transition-state theory on RPBE//r2SCAN+rVV10 predicts that the etch step (*O)3SiF + CF2(g) → (*O)2SiF-CF2-*O (CF2 inserting into the Si-O back bond) on amorphous SiO2 surface with a coverage of 4.1 OH/nm² (r(Si–F) 1.58 Å, r(Si–O) 1.60, 1.61 and 1.63 Å in the initial state, scission of the 1.60 Å bond, 1.45 nm² cell) (remark: r2SCAN+rVV10 missed its lab check on barriers; one patch of a glass that a learned potential made; one site of one small amorphous model; the reference surface relaxed to a lower form; the surface is metastable, as it has a lower form) has a common logarithm of the rate in s⁻¹ per empty site for crossing the barrier from the gas at 1 Torr and 25 °C of -16.1, a common logarithm of the rate in s⁻¹ per empty site for crossing the barrier from the gas at 1 Torr and 250 °C of -8.9 and a common logarithm of the rate in s⁻¹ per empty site for crossing the barrier from the gas at 1 Torr and 600 °C of -5.0.